Computed values

According to r²SCAN, Mn_Os in cubic AlOs in Pm-3m, No. 221 has a Mn Bader charge of 0.15 e, a Mn site moment, m(Mn) of 3.27 μB, a relaxation volume ΔV_rel of 1.0 Å3, a minimum Mn-Al distance of 2.65 angstrom and a minimum Mn-Os distance of 2.95 angstrom.

At the PBEsol on r2SCAN+rVV10 geometries level, a capacitor stack at 0 V (film: wurtzite Zn0.67Mg0.33O (0001), both electrodes: B-terminated ZrB2 (0001)) (film thickness: 8 cation planes, alloy order: zigzag minority-cation chains, electrodes: AlB2-type ZrB2 strained to the film, interfaces: abrupt, single domain) (remark: the same calculation in HSE06 missed its lab check; carriers spilled into the film in r2SCAN+rVV10, so barriers and fields reflect a pinned band edge, not the interface) shows an electron SBH at the interface on the tail side of the polarization vector of -1.16 eV, an electron barrier height for polarization directed toward the interface of 0.78 eV, a hole barrier Φh at the interface with negative bound polarization charge of 2.74 eV and a hole barrier Φh at the interface with positive bound polarization charge of 0.80 eV.